First-principles data

ordered Ga0.25Al0.75P in P-43m, #215, substitutional Pt on the Ga site (Pt_Ga), chemically ordered alloy by DD-RSH-CAM → shortest Pt–P bond length, q = -1 2.35 angstrom, Pt off-site displacement, q = -1 0.17 angstrom, shortest Pt–P bond length, q = -2 2.35 angstrom, Pt off-site displacement, q = -2 0.01 angstrom